[rVV10] NpNi2Ge2(100) [No. 139], 4.0 Å film (remark: not the ground state): calculated band gap = 0.0 eV
[LDA] YCo2Si2 [No. 139]: density of states within about 0.2 eV of the Fermi level = 0.620 states/eV per atom